Si$_{3}$C(11-20) (R3m, no. 160), thickness t = 9.9 Å by DFT-r2SCAN => electronic density of states near the Fermi level (within about 0.2 eV) 0.207 states/eV per atom
GeSi$_{2}$N$_{4}$ (Imma, no. 74), neutral nitrogen self-interstitial, 28-site supercell by DFT-PBE => greatest distance moved by any host atom 0.502 Å
HfZrSe$_{3}$Te (P3m1, no. 156) by r²SCAN+D3(BJ) => length of lattice vector a 3.815 Å, cell parameter along the c axis 12.68 Å
PtNiSi$_{2}$(100) (Pmn2$_{1}$, no. 31), thickness t = 10.5 Å by DFT-PBE => surface energy σ 1.64 J m-2
SiGe (Iba2, no. 45) by RPBE (remark: doubtful) => electronic density of states near the Fermi level (within about 0.4 eV) 0.140 states/eV per atom
Hf$_{2}$CSi(100) (Pmn2$_{1}$, no. 31), thickness t = 6.4 Å by DFT-r2SCAN => work function 4.11 eV
MgZn$_{3}$O$_{4}$(11-20) (P3m1, no. 156), thickness t = 8.1 Å by rigid-ion Morse (force field) => surface energy σ 1.27 J m-2
Hf$_{2}$Zr$_{2}$CN$_{3}$ (Cmmm, no. 65) by DFT-PBE => mean atomic volume 12.1 Å3/atom